| Formula | Symmetry | Case | Functional | E_vac − EF [eV] |
|---|---|---|---|---|
| WPd4 | - | (001) film, about 8 Å thick, with Pt for the outermost Pd | HSE06 hybrid DFT | 5.34 |
| MAX-phase GaTi₂C | - | (112̄0) slab, 7.6 Å thick film | r2SCAN meta-GGA | 3.07 |
| Al₃Nb₅ | - | (101)-cut slab, thickness ~11 Å, Hf replacing the outermost Nb atoms | r2SCAN meta-GGA | 3.93 |
| PtKF₆ | No. 166 | (112̄0) slab, 11.4 Å thick film | r2SCAN+D3(BJ)+SOC | 8.39 |
| Mg5Pt3 | I4/mcm | (101) surface, 4.7 Å film | HISS | 3.70 |
| Pt₃Co | No. 47 | (110) slab, 4.4 Å thick film | DFT-LDA | 5.81 |
| SrLaZn2Si2 | - | (11-20) film, about 8 Å thick (on the ordered crystal's own axes) | DFT (PBEsol) | 3.38 |
| Ru₂BaAs₂ | - | (101)-cut slab, about 8 Å thick, orientation given in the ordered crystal's axes, with phosphorus in place of the outermost arsenic | r2SCAN meta-GGA | 3.96 |